First-principles data

The (100) surface of ScPt2Zn (I-4m2) (5.7 Å film) was studied in HSE06 (remark: doubtful: it includes the strain energy of another functional's geometry), where its surface energy σ equals 1.8 J m⁻².
Within r2SCAN, a neutral Ni vacancy (V$_\text{Ni}$) in tetragonal FePt$_2$Ni (P4/mmm) (32-atom cell) is found to have an electronic DOS in a window of about ±0.4 eV centered on the Fermi energy of 0.637 states/eV per atom, a degree of spin polarisation around E$_F$ of -53.89 %, a net spin magnetization integrated over the cell of 40.21 μ_B and a maximum atom-resolved spin moment of 3.456 μ_B.
Within WC, the (001) surface of AuAl (P4/nmm) (21.0 Å film) is found to have an electronic DOS in a window of about ±0.2 eV centered on the Fermi energy of 0.256 states/eV per atom.
A P atom occupying an O lattice site (P$_\text{O}$) in cubic NaPt$_3$O$_4$ (Pm$\bar{3}$n) (1 in 16) was studied in MS-PBEl (remark: doubtful: it includes the strain energy of another functional's geometry), where its substitution energy E$_{sub}$ equals 1.9 eV.
A C atom occupying an As lattice site (C$_\text{As}$) (next to 2 B) in orthorhombic In$_2$GaBAs$_4$ (Pmm2) (1 in 16) was studied in r2SCAN, where its cell length a equals 4.134 angstrom, its b-axis length equals 7.828 angstrom, its lattice parameter c equals 5.565 angstrom, its average distance from the impurity site to the 2 nearest atoms equals 1.537 angstrom and its ΔV/V (per-atom volumes) equals -1.718 %.
La6AgAuO12 (C2/m) was studied in PBEsol, where its formation enthalpy equals -2.8 eV per atom.
A neutral Ir vacancy (V$_\text{Ir}$) in trigonal HfIr$_3$B$_4$ (P$\bar{3}$) (48-atom cell) was studied in PBEsol, where its electronic DOS in a window of about ±0.4 eV centered on the Fermi energy equals 0.242 states/eV per atom.
A neutral Se vacancy (site 5 of 7) in Cd7HgSe7Te (P3m1) (48-atom cell, from the pure elements) was studied in r2SCAN, where its energy of formation equals 3.2 eV.
A Se atom occupying an As lattice site (Se$_\text{As}$) in monoclinic Cs$_2$In$_2$As$_2$O (C2/m) (1 in 8) was studied in r2SCAN, where its cell length a equals 13.12 angstrom, its b-axis length equals 4.494 angstrom, its lattice parameter c equals 8.467 angstrom, its average distance from the impurity site to the 3 nearest atoms equals 2.808 angstrom and its ΔV/V (per-atom volumes) equals 0.916 %.
The (110) facet of tetragonal Y$_4$RuPt$_3$ (P4/mmm) (4.8 Å film) was studied in r²SCAN+SOC (remark: doubtful: it includes the strain energy of another functional's geometry), where its surface energy σ equals 1.2 J m⁻².
Sc5Sb2As2S (Imm2) was studied in r2SCAN, where its mean Sb–neighbor distance (6 nearest neighbors) equals 2.854 angstrom.
The (001) facet of orthorhombic Ra$_2$PdO$_3$ (Immm) (13.5 Å film) was studied in r²SCAN+SOC, where its theoretical band gap E$_g$ equals 0.3 eV.
Within r²SCAN+SOC, a neutral Y vacancy (V$_\text{Y}$) (site 1 of 3) in tetragonal MgY$_3$Ag$_4$ (P4/mmm) (32-atom cell) is found to have an electronic DOS in a window of about ±0.4 eV centered on the Fermi energy of 0.682 states/eV per atom.
Within LDA, the (010) facet of monoclinic GeSiN$_2$O (Cc) (8.5 Å film) is found to have a theoretical band gap E$_g$ of 2.4 eV.
A Mn atom occupying a Rh lattice site (Mn$_\text{Rh}$) in orthorhombic Ca$_2$RhPdSn$_4$ (Amm2) (1 in 4) was studied in PBEsol, where its substitution energy E$_{sub}$ equals 1.8 eV.
The (010) surface of RhPd5 (Cmmm) (17.4 Å film) was studied in r²SCAN+D3(BJ)-ATM, where its electronic DOS in a window of about ±0.2 eV centered on the Fermi energy equals 1.911 states/eV per atom.